Task: estimate the r2SCAN result for a Sn atom occupying a Zn lattice site in sphalerite zinc selenide (charge +2, atom: Zn with 4 Se at 2.42 to 2.55 Å, 4.1 Å from the defect).
Answer: Zn Bader charge q (ground state) 0.80 e and Zn Bader charge variation ΔQ with respect to the perfect lattice 0.00 e

Q: What does r²SCAN on r²SCAN+rVV10 geometries give for a surface Zn atom (bonded to 3 O, and to Cl of the adsorbate; 1.3 Å below the adsorbate-free surface's top heavy atom) beside the adsorbed product of the step O-H* + GaCl3 → O-GaCl2* + HCl on hydroxylated wurtzite ZnO(0001) surface with 5.6 OH per nm² in bridge sites (coverage 0.92 per nm²) (remark: the slab has an unscreened polarization field; the product may have lower forms)?
A: The ground-state QTAIM charge of Zn is 1.25 e and the Bader charge on core-ionised Zn, counting the hole's positive charge is 1.82 e.

Q: What does r2SCAN give for Zn at an interstitial site in cubic niobium monocarbide in Fm-3m, no. 225?
A: The Bader charge on Zn is 0.49 e, the μ(Zn) is 0 μ_B, the V_rel is 17.3 Å3, the minimum Zn-C distance is 1.98 Å and the minimum Zn-Nb distance is 2.33 Å.

Q: What does r2SCAN give for an extra Zn atom in amorphous Ti35Al15N50 (relaxed from the largest voids, mean over sites) (remark: a learned potential made the glass)?
A: The QB(Zn) at the TS of the lowest-Ea hop is 0.36 e, the QTAIM atomic volume of Zn at the saddle point of the hop with the smallest migration barrier is 13.8 Å3, the μ(Zn) at the saddle point, lowest-barrier hop is 0 μ_B and the nearest-neighbour distance of Zn at the saddle point of the lowest-barrier hop is 2.03 Å.

Task: estimate the r2SCAN result for Zn migration by the vacancy mechanism in Ru2Al3 in I4/mmm (on Ru's site, paired with a vacancy of Ru).
Answer: Bader charge on Zn in the most stable configuration -0.72 e, m_Zn, lowest-energy state 0 μ_B, relaxation volume in the lowest-energy state 1.3 Å3, shortest Zn-Al distance in the lowest-energy state 2.60 Å and shortest Zn-Ru distance in the lowest-energy state 2.77 Å

Task: estimate the r2SCAN result for Zn diffusing by the vacancy mechanism in hexagonal tungsten carbide in P-6m2, no. 187 (on W's site, paired with a vacancy of W).
Answer: Bader charge on Zn in the most stable configuration 0.83 e, m_Zn, lowest-energy state 0 μ_B, relaxation volume in the lowest-energy state -2.0 Å3, shortest Zn-C distance in the lowest-energy state 2.23 Å and shortest Zn-W distance in the lowest-energy state 2.77 Å

Task: estimate the r2SCAN result for Zn diffusing by the vacancy mechanism in cubic cobalt disilicide in Fm-3m, no. 225 (on Si's site, paired with a vacancy of Si) (remark: a structure wasn't relaxed in its final electronic state).
Answer: QB(Zn, TS) from Bader charge analysis 0.32 e, magnetic moment of Zn at the transition state 0 μ_B, relaxation volume at the saddle point 0.8 Å3, d_min(Zn-Co) at the TS 2.45 Å and d_min(Zn-Si) at the TS 2.52 Å

Q: What does r2SCAN give for an extra Zn atom in amorphous GeO2 (charge +2, mean over cells' lowest sites) (remark: a learned potential made the glass)?
A: The Bader charge of Zn is 1.40 e and the net spin magnetization is 0.0 μ_B.

Task: estimate the r2SCAN result for Zn migration by the vacancy mechanism in IrAl in Pm-3m (on Ir's site, paired with a vacancy of Ir).
Answer: QB(Zn, TS) from Bader charge analysis -0.45 e, magnetic moment of Zn at the transition state 0 μ_B, relaxation volume at the saddle point 3.1 Å3, d_min(Zn-Al) at the TS 2.39 Å and d_min(Zn-Ir) at the TS 2.69 Å